Formula & Case & Functional & Remark & Result \\
\hline
AlN & nearest-neighbor $\mathrm{Si_{Al}}$–$\mathrm{V_{Al}}$ pair, net spin 1 μB at charge -1 and 0 μB at charge -2, in a metastable form at charge -1 & DFT-HSE06 & the carrier changes its orbital on the way; such barriers missed their lab check, and real ones can be far lower & classical electron capture barrier at charge -1 from the configuration coordinate diagram 1.66 eV; ΔE$_b$ for e⁻ capture (Marcus), initial charge state -1 1.92 eV; ΔE$_b$ for h⁺ capture (Marcus), initial charge state -2 0.88 eV \\
protolytic elimination of HF from WOF$_4$ + CH$_3$SH to form WO(CH$_3$S)F$_3$ in the gas phase & - & ωB97X-D3(BJ) & - & internuclear separation of the reacting W–F bond in the first reactant 1.85 Å; MBO of the reacting W–F bond in reactant 1 1.02; Hirshfeld stockholder charge of the first reactant's tungsten atom 1.01 e; reacting H-S bond distance in reactant 2 1.34 Å; H–S Mayer bond order in the second reactant (reacting bond) 0.98 \\
Al(CH3)2 adsorbed on Al-terminated θ-CuAl2(001) precovered with 2.2 dmap per nm² & 1.83 nm² cell, dmap: 1-dimethylamino-2-propoxide & rev-vdW-DF2 & the surface itself rearranges & net atoms-in-molecules (AIM) charge of the adsorbate 0.11 e; adsorption-induced work function shift Δφ 0.35 eV; harmonic ν$_{max}$ of the adsorbate 3011 cm^-1 \\
GaAlAs2 (P-4m2) with Be on 12.5% of the Al sites (1.4×10²¹ cm⁻³) & ordered alloy, periodic array of neutral dopants, at the undoped r2SCAN lattice, no spin-orbit coupling & TASK on r2SCAN geometries & the same calculation in HSE06 missed its lab check & m$_{opt}$,c of the pristine host under rigid-band hole doping to the same carrier concentration 0.503 m0; optical mass m*$_{opt}$ normal to c (undoped host, rigid bands, same hole concentration) 0.503 m0 \\
clean Ge(100)-p(2×2) with buckled dimers & N atom (in C6H18HfN3; bonded to 2 C and Hf, and to Ge of the surface) of the adsorbed product of the step Hf(NMe2)3* → Hf(NMe2)2* + NMe2* (earlier: Hf(NMe2)4 dissociates at its bond to NMe2), coverage 0.78 per nm² & PBEsol ΔSCF on r2SCAN+rVV10 geometries & its lab check passed, but had no case like this; the product may have lower forms & N 1s binding energy (referenced to the vacuum level of the adsorbate-free surface, calibrated to one measured line) 404.30 eV \\
amorphous 4:1:1 indium-gallium-zinc oxide & Zn atom (bonded to 4 O; 3.82 Å from the defect) at an O vacancy holding two H (charge +2; as one H on metal and a hydroxyl; the missing O was bonded to 3 In and 1 Zn; nearest metals In at 2.1 Å, In at 2.3 Å, Zn at 2.3 Å, In at 2.6 Å and Ga at 3.3 Å) & DFT-r2SCAN & not checked against measurements; a learned potential made the glass; without the cell's charged background, about 0.2 eV higher per unit of positive charge; with the core hole its sign may differ & initial-state Zn 1s core-level shift (CLS) from the mean Zn binding energy in the defect-free film 0.47 eV; defect-induced initial-state shift in the Zn 1s binding energy of the same atom 0.48 eV \\
β-Si$_3$N$_4$(0001) with 6.0 × 10^14 cm⁻² NH$_2$ and 6.0 × 10^14 cm⁻² NH & etch step (*N)2(*NH)SiF + HF(g) → (*N)2SiF2···*NH2 (HF adding across the Si-N back bond (to *NH), with a neighbouring group of the surface as the proton's relay), 1.50 nm² cell & HSE06-D3(BJ)//r2SCAN+rVV10 & not checked against measurements; other bonds change too & energy change from the separated reactants to the product 0.20 eV \\
amorphous Al2O3 on amorphous SiO2 & interstitial O (charge +1; spin moment 1 μB; 0.1 Å into the amorphous Al2O3 from the interface; nearest its centre are O at 0.0 Å, O at 1.3 Å and Al at 1.8 Å) in a stack & PBEsol on HSE06 geometries & atoms' shifts narrowly missed their lab check; one small model of the interface; a lower structure may be missing & defect-induced initial-state O 1s CLS of a single atom at 1.3 Å from the centre of the defect 5.18 eV; defect-induced initial-state Al 2p CLS of a single atom at 1.8 Å from the centre of the defect 0.97 eV; defect-induced initial-state Si 2p CLS of a single atom at 2.4 Å from the centre of the defect 1.54 eV; initial-state contribution to the defect-induced O 1s binding-energy shift ΔE$_B$ of an individual atom 2.6 Å from the defect center (algebraically 3rd highest of 3 distinct shifts at that distance) 0.90 eV; defect-induced O 1s BE shift without final-state effects (one atom 2.6 Å from the defect center, 2nd highest signed value of the 3 site types there) 1.13 eV; defect-induced chemical shift of the oxygen 1s binding energy (initial state, one atom, highest value among 3 environments at 2.6 Å from the defect centre) 1.27 eV \\